Calculated properties

[a mean-field microkinetic model on r2SCAN+rVV10//rev-vdW-DF2 (worse than guessing on published processes)] Pt thermal ALD on Pt(111) with Pt(CH2CHCH2)2 as the precursor and H2O as the co-reactant, doses: 10 Pa for 2 s then 100 Pa for 10 s, with 5 s purges (remark: this model missed its lab check; the precursor already loosens a ligand as it lands; the model has no sink for the precursor's carbon, so any that stays limits growth; unlimited, CVD-like growth from an endless supply of gas, with solid C favoured): net number of Pt atoms deposited per unit area per cycle at 100 °C = 17 atoms/nm², net number of Pt atoms deposited per unit area per cycle at 200 °C = 6200 atoms/nm²